Simulation summary

| Compound | Space group | System | Theory | Result |
|---|---|---|---|---|
| Ta4Ru | I4/m | (100) surface, 3.6 Å film | r²SCAN+D3(BJ) | E$_{vac}$ − E$_F$ 4.1 eV |
| Cd$_3$La | P6$_3$/mmc, hexagonal | - | r2SCAN | average volume per atom 26 Å3/atom |